DFT results

[DFT-LDA] orthorhombic Pca2₁ ZrO2, (111) film at -2% biaxial strain (remark: not checked against measurements): a-axis lattice parameter = 5.168 Å, unit-cell edge b = 4.981 Å, cell parameter c = 4.998 Å
[rev-vdW-DF2] O2* → 2 O* on Cp-precovered Rh(111) (1.3 Cp/nm²), 1.57 nm² cell (remark: this method missed its lab check on clean surfaces' barriers; any barrier to entering the layer is left out): E_a,app (from the gas-phase reactant) = -1.78 eV